Calculated properties

O5 Sn1 W1 in #31, -4.5% biaxial strain in (010), no Poisson relaxation
functional: r2SCAN meta-GGA
mean nearest-neighbour (NN) spacing: 1.846 Å
minimum first-shell coordination distance d_min of Sn: 1.923 Å
longest Sn–neighbour distance in the first coordination sphere: 1.966 Å

demicheleite-(Br) (BiSBr) in Pnma, +2.25% uniaxial strain along [010], other dimensions held
functional: PBE+D3(BJ)
mean nearest-neighbour (NN) spacing: 2.765 Å
minimum first-shell coordination distance d_min of Bi: 2.622 Å
longest Bi–neighbour distance in the first coordination sphere: 3.050 Å

KAsF6 in R-3, on the lattice of RbAsF6
functional: GGA-PBE
mean nearest-neighbour (NN) spacing: 1.905 Å
average of the 6 shortest interatomic distances from the K site: 2.730 Å

Br3 Cu2 Tl1 in #63, keeping the CsCu2Br3 lattice
functional: r2SCAN meta-GGA
mean nearest-neighbour (NN) spacing: 2.618 Å
average of the 8 shortest interatomic distances from the Tl site: 3.634 Å

Ti8Si5Ge3 in Pm, +2% biaxial strain in the (001) plane, other dimensions held
functional: GGA-PBEsol
mean nearest-neighbour (NN) spacing: 2.645 Å
minimum first-shell coordination distance d_min of Si: 2.619 Å
longest Si–neighbour distance in the first coordination sphere: 3.124 Å

Nb1 O4 W1 in #119, [100] axis strained by +2.25%, remaining dimensions unchanged
functional: DFT-LDA
mean nearest-neighbour (NN) spacing: 1.981 Å
minimum first-shell coordination distance d_min of O: 1.966 Å
longest O–neighbour distance in the first coordination sphere: 2.125 Å

ordered Mg0.5Zn0.5O in #156, +3% biaxial strain in (0001), no Poisson relaxation
functional: GGA-PBE
mean nearest-neighbour (NN) spacing: 2.035 Å
minimum first-shell coordination distance d_min of Mg: 2.033 Å
longest Mg–neighbour distance in the first coordination sphere: 2.038 Å

K1 Mg1 N2 Sc1 in #115, [001] axis strained by +2.4%, remaining dimensions unchanged
functional: GGA-PBEsol
mean nearest-neighbour (NN) spacing: 2.306 Å
minimum first-shell coordination distance d_min of Mg: 2.121 Å
longest Mg–neighbour distance in the first coordination sphere: 2.121 Å

ordered W0.5Mo0.5S2, 2D form, under an in-plane biaxial strain of +1.5%
functional: GGA-PBEsol
mean nearest-neighbour (NN) spacing: 2.403 Å
vertical distance between the top and bottom atoms: 3.094 Å
minimum first-shell coordination distance d_min of S: 2.400 Å
longest S–neighbour distance in the first coordination sphere: 2.410 Å

ilmenite-type MgSnO3 in R-3, -1.5% biaxial strain in the (0001) plane, other dimensions held
functional: GGA-PBEsol
mean nearest-neighbour (NN) spacing: 2.025 Å
minimum first-shell coordination distance d_min of O: 2.023 Å
longest O–neighbour distance in the first coordination sphere: 2.158 Å

Ge1 O4 Ti1 in #216, -4.5% biaxial strain in (001), no Poisson relaxation
functional: GGA-PBE
mean nearest-neighbour (NN) spacing: 1.708 Å
minimum first-shell coordination distance d_min of Ti: 1.755 Å
longest Ti–neighbour distance in the first coordination sphere: 1.755 Å

Cd2 O8 S1 Se1 in #38, keeping the Cu2SeSO8 lattice
functional: GGA-PBEsol
mean nearest-neighbour (NN) spacing: 1.663 Å
average of the 6 shortest interatomic distances from the Cd site: 2.192 Å